1. rutile TiO2 (P42/mnm), fluorine–magnesium complex (FO–MgTi), charge state 0, total spin 1/2, approximate point group C1: PBEsol on HSE06 geometries (remark: this charge is never the stable one) total fluorine spin population 0.00 electrons, total magnesium spin population 0.00 electrons, total oxygen spin population 1.09 electrons, total titanium spin population -0.09 electrons
2. tetragonal titanium nitride (Ti2N) (P42/mnm), chromium diffusion by exchange with a vacancy, replacing titanium, with a titanium-site vacancy as its partner: RPBE on r2SCAN geometries (remark: not checked against measurements; activation energies built on it missed their lab check) migration energy in the (001) plane 2.32 eV, upper bound on the barrier to 3D long-range migration, E_m 2.32 eV, peak energy of the highest impurity–vacancy exchange step, measured from the most strongly bound impurity–vacancy pair 2.32 eV
3. 4H-SiC (P63mc), Sc on Si's site next to interstitial F, in its lowest form at each charge: DFT (r2SCAN) (remark: not checked against measurements) trace of the relaxation volume tensor for q = -2, E_F at the VBM 18.0 Å3, relaxation volume (charge state -2, electron reservoir at the CBM) 17.3 Å3, biaxial strain coefficient of the formation energy ((001) plane, tensile strain positive) in charge state -2, Fermi energy at the valence-band maximum -477 meV/%, strain derivative of the defect formation energy for uniaxial stress along [100] (tensile strain positive), charge state -2, E_F at the VBM, minimum over defect orientations -236 meV/%, max. dE_f/dε over orientations (uniaxial stress ∥ [100], tensile ε > 0, q = -2, E_F = E_VBM) -168 meV/%
4. bare diamond(100) with an (2×1) reconstruction of symmetric dimers, C atom (bonded to 3 H and C; C-C 1.51 Å) of intact adsorbed acetylacetone (enol), coverage = 0.99/nm2: HSE06 ΔSCF on r2SCAN+rVV10 geometries (remark: at best metastable, as a reacted form is lower) C 1s core-level binding energy (CLBE, from the surface's pre-adsorption vacuum level, aligned to one measured peak) 289.71 eV, C 1s binding energy shift relative to the substrate peak -1.29 eV